Calculated properties

When the reaction HfCp2Me2 → Hf(C5H5)2Me* + Me* (HfCp2Me2 = bis(cyclopentadienyl)dimethylhafnium) at a full inhibitor layer of pyridine (bound by pyridine → C5H4N* + ½ H2; 4.7 per nm²), less one molecule per cell, on clean tungsten (110) surface (in-plane cell area 1.48 nm²) is calculated with optB88-vdW//r2SCAN+rVV10 (remark: not checked against measurements; a product has no bond to the surface, and might desorb), the E(adsorbed products) − E(separated reactants) is 0.44 eV.
When the aqueous cleavage of the Si-O bond of Si(OH)2F-OSi(OH)3 (a cluster model of SiO2) by H2O2 (keeping its O-O bond) (3 further explicit waters, etchant at 1 mol/L, associative path) is calculated with B3LYP-D4/C-PCM (remark: this method missed its lab check), the free-energy increase ΔG at 25 °C between the two states identified by ωB97M-V as setting the barrier is 72.8 kJ mol⁻¹.
When the N_O defect in a-In-Ga-Zn-O with a cation ratio of In:Ga:Zn = 2:1:1 (O site, first coordination shell in the undefected structure: 2 Ga (1.86, 1.90 Å) + 1 In (2.05 Å)) is calculated with DFT-r2SCAN (remark: a learned potential made the glass; not checked against measurements, and a related check on crystals missed; a single hole may be bound too weakly; one site in one model), the effective correlation energy U is 1.08 eV.
When one sodium atom on an unsupported, defect-free monolayer of 1T-ZrS$_2$ is calculated with r2SCAN+rVV10 (remark: this method missed its lab check; may not be converged), the relative energy of the permeation transition state (reference: isolated atom) is 2.18 eV and the ΔE$_{TS}$ for passing through the sheet (ref. bulk Na) is 3.31 eV.
When an isolated pair of neutral Sr and In atoms (lowest electronic state found, relative to the separate atoms) is calculated with scalar-relativistic ωB97M-V (remark: not checked against measurements), the interaction energy at a separation of 0.3 Å is 10982.3 eV, the interaction energy at a separation of 0.35 Å is 7519.8 eV, the interaction energy at a separation of 0.4 Å is 5259.1 eV, the interaction energy at a separation of 0.45 Å is 3715.5 eV, the interaction energy at a separation of 0.5 Å is 2712.4 eV and the interaction energy at a separation of 0.6 Å is 1560.8 eV.
When the dissociation of adsorbed SiHBr into adsorbed SiBr and H on Mo(321) is calculated with harmonic transition-state theory on RPBE//rev-vdW-DF2 (remark: the path may rise further; only an estimate, as no saddle converged), the log10(k$_1$/s⁻¹), forward step, T = 200 °C is 11.8, the log10(k$_1$/s⁻¹), forward step, T = 300 °C is 11.8, the log10(k$_1$/s⁻¹), forward step, T = 400 °C is 11.9 and the base-10 logarithm of the per-site reverse rate constant in s⁻¹ at 300 °C and unit coverages is 12.2.
When diffusion of the O vacancy in bulk monoclinic ZrO2 (charge +2) is calculated with DFT-r2SCAN (remark: not checked against measurements; no finite-size charge correction), the barrier to migration is 0.70 eV.
When N-doped Σ9 (221)[1$\bar{1}$0] symmetric tilt grain boundary of fcc Ir (one impurity atom per 0.89 nm²) is calculated with RPBE (remark: only its sign in r2SCAN was checked against measurements), the solute-induced change in the work of separation per solute atom in the Rice-Wang model, solute staying where cleavage leaves it (negative = embrittling) is -2.08 eV.
We ran HISS + transition-state theory with r2SCAN prefactors on interstitial hydrogen in amorphous indium zinc oxide (In:Zn = 1:2) (simulation cell of 156 atoms, sample ID 7) (remark: a learned potential made the glass; the activation energy is too high, to judge by measurements; a lower path may be missing) and found that its base-10 logarithm of the defect diffusivity in cm²/s at 100 °C in the +1 charge state is -18.6, its base-10 logarithm of the defect diffusivity in cm²/s at 200 °C in the +1 charge state is -14.8, its base-10 logarithm of the defect diffusivity in cm²/s at 300 °C in the +1 charge state is -12.3 and its base-10 logarithm of the defect diffusivity in cm²/s at 400 °C in the +1 charge state is -10.5.
We ran ωB97M-V/C-PCM//B3LYP-D4 on the rupture of the Ge–N bond of Ge(OH)$_3$-NH$_2$ (a molecular model of the oxidised surface of germanium nitride) by the OH⁻ anion in water (3 additional explicit water molecules, 1 M etchant, associative mechanism) (remark: this method missed its lab check; the change with temperature is unreliable) and found that its log10 of the Eyring rate constant per bond (s⁻¹) at 80 °C and 1 M etchant is 8.1.
We ran DFT-r2SCAN on an In atom (bonded to 5 O; to 6 O without the defect; 3.62 Å from the defect) at an O vacancy (charge 0; the missing O was bonded to 1 In and 2 Ga; nearest metals Ga at 2.0 Å, In at 2.1 Å, Ga at 2.3 Å, In at 2.4 Å and In at 3.2 Å) in amorphous In-Ga oxide (In:Ga = 2:1) (remark: such values missed their lab check, which had only other elements; a learned potential made the glass) and found that its ¹¹⁵In nuclear quadrupole coupling constant (C_Q) is 308 MHz and its EFG asymmetry parameter η is 0.22.
When TaNiTe$_2$ (No. 53) (r2SCAN-optimized geometry, lattice parameters a > b > c) is calculated with HSE06 + Boltzmann transport with a constant mean free path (remark: the same calculation in r2SCAN missed its lab check; without dispersion, so weakly bound layers or chains may lie too far apart; so anisotropic that a polycrystal's value can lie far from the mean), the Hall carrier density at 295 K from the absolute value of the average Hall coefficient is 0.726 ×10²² cm⁻³ and the μ$_H$(295 K) per nm of mean free path is 2.12 cm² V⁻¹ s⁻¹.
We ran transition-state theory on rev-vdW-DF2//r2SCAN+rVV10 on the etch step (*Si)2(*SiF)Si• + CH3Cl(g) → (*Si)2(*SiF)SiCl + CH3(g) (the dangling bond taking Cl from CH3Cl) on (2×1) Si(100) with one fluorine atom chemisorbed on each atom of the surface dimers (A$_{cell}$ = 1.18 nm²) (remark: r2SCAN+rVV10 missed its lab check on barriers; semilocal DFT tends to lower or remove radicals' barriers) and found that its log₁₀ of the barrier-crossing rate (s⁻¹ per free site) from the gas phase at 250 °C and 1 Torr is 4.5, its log₁₀ of the barrier-crossing rate (s⁻¹ per free site) from the gas phase at 600 °C and 1 Torr is 4.4, its log10 of the rate constant in s⁻¹ for reaction from the adsorbed state at 25 °C is 9.6, its log10 of the rate constant in s⁻¹ for reaction from the adsorbed state at 250 °C is 11.0 and its log10 of the rate constant in s⁻¹ for reaction from the adsorbed state at 600 °C is 11.9.
When the gas-phase reaction Ti(NH2)(NMe2)3 → Ti(NMe2)3 + NH2 is calculated with r2SCAN-D4//PBE0-D3(BJ) (remark: not checked against measurements), the bond dissociation enthalpy at 298 K is 374.7 kJ mol⁻¹.
When the reaction P=O + H2O → P(OH)-OH of one molecule with one P=O bond in amorphous Si$_{28}$B$_6$P$_4$O$_{75}$ (BPSG, 3 B : 2 P : 14 Si) (at one 1.45 Å bond picked for a low transition state, with the attacked P bonded to 4 O, and the double bond's O to 1 P, in the product) is calculated with r2SCAN+rVV10 (remark: the glass is a bond-switching model), the distance from the attacked P to the double bond's O is 1.60 Å, the interatomic distance from the attacked P center to the O of the reacting molecule is 1.67 Å, the distance between the O of the molecule and the transferred H is 3.17 Å and the distance from the double bond's O to the transferred H is 0.97 Å.
We ran ωB97X-D3(BJ) on gaseous Si(OH)3(CH3) and found that its electric dipole moment is 1.45 D.
We ran DD-PBE0 on HSE06 geometries on Ni on Hf's site in monoclinic HfO2 (P21/c) (charge -2, spin 1, about C1 symmetry, nucleus: Ni with 4 O at 1.97 to 2.20 Å, part of the defect and with the most spin) (remark: transition-metal guests' couplings missed their lab check; the orbital term is left out, and may be large) and found that its dipolar hyperfine parameter T for ⁶¹Ni (A$_∥$ = A$_{iso}$ + 2T) is 4.09 MHz.
We ran RPBE//rev-vdW-DF2 on WOCl$_2$(ads) → WCl$_2$(ads) + O(ads) on Si-terminated tetragonal WSi$_2$(112) (remark: this method puts whole depositions too far uphill; the surface itself rearranges) and found that its energy of reaction with all species adsorbed separately is -0.73 eV.
We ran r2SCAN+rVV10 on the reaction Ti-O + H2O → Ti-OH + H-O of one molecule with one Ti-O bond in amorphous phase of SrTiO$_3$ (at one 1.96 Å bond picked for a low product, with the attacked Ti bonded to 5 O, and the leaving O to 2 Ti and 1 Sr at angles of 103° and 121° to the bond, in the product) (remark: a learned potential made the glass; other bonds change too; the attacked bond doesn't fully break) and found that its Bader atomic charge Q of the attacked titanium centre is 2.27 e, its partial charge (Bader) on the leaving O is -1.37 e, its partial charge (Bader) on the molecule's O is -1.32 e and its q$_{Bader}$(transferred H) is 0.66 e.
We ran RPBE on r2SCAN geometries on amorphous Ta$_2$N with one added Ru atom (relaxation started from the biggest holes in the network, averaged over sites) (remark: not checked against measurements; a learned potential made the glass; the glass settled further at some sites) and found that its solution energy with respect to elemental bulk Ru is 0.15 eV.
When the reaction H2O* + F* → HF* + OH* on Rh(111) is calculated with rev-vdW-DF2 (remark: not checked against measurements), the energy of reaction with all species adsorbed separately is 0.18 eV.
When the elementary step H$_2$* → 2H* on the Ru(0001) surface is calculated with r2SCAN+rVV10//rev-vdW-DF2 (remark: not checked against measurements), the energy of reaction with all species adsorbed separately is -0.77 eV.
When a pair made of O on the N site and Mg on the Si site in beta-silicon nitride (No. 176) (lowest-energy configuration for each charge state) is calculated with DFT-r2SCAN (remark: the supercell may bias an open shell's anisotropy; not checked against measurements), the lowest principal value of the elastic dipole tensor for q = +1, E$_F$ = E$_{VBM}$ (positive = expansive) is 9.8 eV, the second-largest principal value of the elastic dipole tensor P$_{ij}$ at q = +1 with the Fermi level at the valence band edge (positive sign for expansion) is 12.3 eV and the P$_{max}$(q = +1, E$_F$ = E$_{VBM}$), largest eigenvalue of the elastic dipole tensor (positive = expansion) is 15.2 eV.
When an O atom (bonded to 3 In; 2.69 Å from the defect) at an O vacancy (charge +2; the missing O was bonded to 4 In; nearest metals In at 2.1 Å, In at 2.4 Å, In at 2.5 Å, In at 2.6 Å and Zn at 3.7 Å) in amorphous 5:1:3 indium-gallium-zinc oxide is calculated with HSE06 on r2SCAN geometries (remark: such values missed their lab check; a learned potential made the glass), the nuclear quadrupole coupling constant C_Q of ¹⁷O is 5.38 MHz.